Calculated properties

We ran r2SCAN meta-GGA on ScBAs2 (Cm) and found that its D(E) averaged from about 0.4 eV below to about 0.4 eV above E_F is 0.219 states/eV per atom.
When the (100) surface of SnGeO4 (No. 113) (slab thickness = 9.2 Å) is calculated with GGA-PBEsol, the CBM depth below vacuum is 6.35 eV.
When the (10-10) surface of V2N3 (P-3m1) (9.6 Å film) is calculated with GGA-PBEsol, the workfunction is 3.60 eV.
We ran GGA-PBEsol on the (001) surface of NiCo5 (No. 10) (slab thickness = 18.0 Å) and found that its mean nearest-neighbour distance is 2.416 angstrom, its slab thickness d between the centres of the outermost atoms is 15.93 angstrom and its shortest interatomic distance d_min is 2.391 angstrom.
When BiSbSeTe2 (R3m) is calculated with r2SCAN+D3(BJ), the calculated energy band gap is 0.18 eV.
When the (100) surface of MnTaSi4 (No. 12) (slab thickness = 3.9 Å) is calculated with GGA-PBE, the workfunction is 4.44 eV.
We ran MACE-MPA-0 (machine-learned potential) on Cd replacing Bi (Cd_Bi) in BiK3O3 (No. 198) (site fraction 1/4) and found that its substitutional energy is 2.40 eV.
When α-MgH2 (P42/mnm) is calculated with r2SCAN+D3(BJ), the calculated E_g^dir is 5.200 eV.
When the (010) surface of Ga8HfNa (No. 12) (slab thickness = 4.5 Å) is calculated with GGA-PBE, the workfunction is 3.84 eV.
We ran r2SCAN meta-GGA on the (11-20) surface of wurtzite InN (slab thickness = 10.6 Å) (remark: doubtful: it includes the strain energy of another functional's geometry) and found that its E_surf is 1.54 J/m^2.
We ran GGA-PBE on the (010) surface of GeSiO4 (No. 14) (slab thickness = 8.7 Å) and found that its mean nearest-neighbour distance is 1.776 angstrom, its slab thickness d between the centres of the outermost atoms is 8.453 angstrom and its shortest interatomic distance d_min is 1.715 angstrom.
When W2C (Pbcn) is calculated with r2SCAN meta-GGA, the D(E) averaged from about 0.4 eV below to about 0.4 eV above E_F is 0.450 states/eV per atom.
We ran optB88-vdW on an atomically thin sheet of PbO-type FeTe (layer number N = 1) (remark: doubtful: it includes the strain energy of another functional's geometry) and found that its E_f is 0.20 eV atom⁻¹.
We ran GGA-PBEsol on a neutral N interstitial (N_i) in Pd (No. 225) (27 atoms per supercell) and found that its largest displacement magnitude among host-lattice atoms is 0.058 angstrom.
When the (010) surface of Sb4Se3Te3 (No. 12) (slab thickness = 8.3 Å) is calculated with DFT-LDA, the CBM depth below vacuum is 4.28 eV.
We ran HSE06 hybrid DFT on the (110) surface of chalcopyrite AlCuS2 (slab thickness = 9.4 Å) and found that its CBM depth below vacuum is 3.85 eV.